We ran r2SCAN on zirconium disilicide(1 0 0) surface (P4$_{2}$/nmc) and found that its γ$_{surf}$ is 1.76 J m-2.
We ran r2SCAN on BiSbTe$_{4}$ (P3m1) and found that its volume per atom is 35.5 Å^3/atom.
When Sr3NdGe4O12 (P4/mmm) is calculated with r²SCAN+rVV10, the G is 117 GPa and the Young's modulus E is 289 GPa.
When CsNb$_{3}$Se$_{3}$(1 0 -2) surface (P2$_{1}$/m) is calculated with r2SCAN, the γ$_{surf}$ is 0.18 J m-2.
When ordered CsRbTe$_{1.5}$S$_{1.5}$(1 0 1) surface (P1) is calculated with r²SCAN+rVV10, the γ$_{surf}$ is 0.27 J m-2.
We ran r²SCAN+U on WMoO$_{3}$(0001) surface (R3c) and found that its γ$_{surf}$ is 1.51 J m-2.
When LiTiWCo$_{2}$As$_{3}$ (P3m1) is calculated with r2SCAN, the G is 39 GPa and the Young's modulus E is 101 GPa.
When NbWGeSi$_{3}$ (P4mm) is calculated with r2SCAN, the volume per atom is 14.4 Å^3/atom.
When ZnSc8Ti9N18 (R3m) is calculated with r2SCAN, the minimum plasma energy over polarizations is 1.27 eV, the median-to-maximum ratio of the plasma frequencies along the three principal axes is 1, the solar absorption efficiency of a flat surface is 50 %, the luminous transmittance in daylight (10 nm film) is 68 %, the Q$_{LSP}$ (−ε′/ε″) at 633 nm is 0.00 and the R(633 nm) is 16 %.
We ran r2SCAN on LaSiSb(0 2 1) surface (Cmcm) and found that its γ$_{surf}$ is 0.72 J m-2.
We ran HSE06 on (NO)(B$_{2}$F$_{7}$) (P2$_{1}$) and found that its computed bandgap energy is 5.08 eV.
We ran Boltzmann equation in r²SCAN+rVV10 on CaGeSe$_{2}$ (Pm) and found that its ratio of coherence conductivity κ$_{c}$ to total lattice thermal conductivity κ$_{L}$ at 300 K (BTE with the r2SCAN functional) is 2.71 %, its max-to-min anisotropy ratio of the phonon thermal conductivity at 300 K from r²SCAN BTE calculations is 1.47, its lattice thermal conductivity along the least conductive direction at 300 K (BTE, r2SCAN) is 3.83 W/(m K), its ⟨Γ/ω⟩ (phonon BTE, r2SCAN, 300 K) is 1.94 % and its average lattice thermal conductivity at 300 K (r2SCAN+rVV10) is 4.4 W/(m K).
When Ti$_{7}$Ta$_{3}$C$_{8}$(1 1 -3) surface (Pm) is calculated with PBEsol, the γ$_{surf}$ is 2.20 J m-2.
We ran r2SCAN on ordered Hg$_{0.5}$Cd$_{0.5}$In (P4/mmm) and found that its net magnetization is 0.00 μB per atom.
We ran r2SCAN on the (20-21) surface of TbGa3 (P63/mmc) and found that its γ$_{surf}$ is 1.07 J m-2.
When TmGaSi (P-6m2) is calculated with r2SCAN (remark: 4f moments left out), the net magnetization is 0.00 μB per atom.